Simulation summary

cubic Ca3O12Si3W2 (space group Ia-3d, cubic) / r²SCAN+U / net magnetization: 0.00 μB/atom
rhombohedral As4CdGa4Se (space group R3m, rhombohedral) / DFT (r2SCAN) / C11: 124 GPa / C12: 39.0 GPa / C13: 33.9 GPa / C33: 143 GPa / C44: 31.9 GPa / C14: -10.2 GPa
monoclinic Ag2La3Pd4 (space group C2/m, monoclinic) / DFT (r2SCAN) / atomic volume: 23.0 A^3/atom
Nb6MoNi (space group I4/mmm) / DFT (r2SCAN) / shear modulus μ: 59.3 GPa / Young's modulus (Y): 161 GPa / Poisson coefficient: 0.36 / density: 8.78 g/cm³ / bulk modulus B: 191 GPa / AU: 0.06
monoclinic BrCa2Ga (space group P21/m, monoclinic) / r²SCAN+rVV10 / D(EF): 0.13 per eV per atom
cubic CoCu2O4 (space group Fd-3m, cubic) / r²SCAN+U / ε2 at 3 eV excluding the intraband (Drude) term: 8.1 / ε2 at 5 eV excluding the intraband (Drude) term: 2.2
CaLa2NpN4 (space group Fmm2) / hybrid DFT (HSE06) / computed minimum direct energy gap: 1.33 eV
tetragonal Bi4GeLa5 (space group I4/m, tetragonal) / r²SCAN+rVV10 / CIELAB lightness: 64 / CIE a*: 3 / CIELAB b*: -5 / chroma (C*ab): 6
orthorhombic Ni2Sn2VY (space group Pmn21, orthorhombic) / DFT (r2SCAN) / mean Bader charge on yttrium atoms: 1.61 e / mean Bader charge on vanadium atoms: 1.07 e / mean Bader charge on nickel atoms: -1.01 e / mean Bader charge on tin atoms: -0.33 e
LaCuAsO (space group P4/nmm) / DFT (r2SCAN) / D(EF): 0.38 per eV per atom
CaAl2Si6O16 (space group P1) / DFT (r2SCAN) / Al 3p orbital occupancy per atom: 0.7 / DOS-weighted average of E − E_VBM over occupied Al 3p states: -3.36 eV / Si 3p orbital occupancy per atom: 0.9 / DOS-weighted average of E − E_VBM over occupied Si 3p states: -4.87 eV / O 2p orbital occupancy per atom: 5.2 / DOS-weighted average of E − E_VBM over occupied O 2p states: -2.97 eV
monoclinic GeO3Rb2 (space group P21/c, monoclinic) / DFT (r2SCAN) / electron density-of-states effective mass: 0.44 mₑ / conduction band effective density of states Nc at 300 K: 7.2e+18 cm⁻³ / energy distance from the lowest conduction band to the next: 0.56 eV / density of states effective mass of holes: 24 mₑ / effective density of states in the valence band at 300 K: 3e+21 cm⁻³ / energy offset between the first and second valence bands: 0.00 eV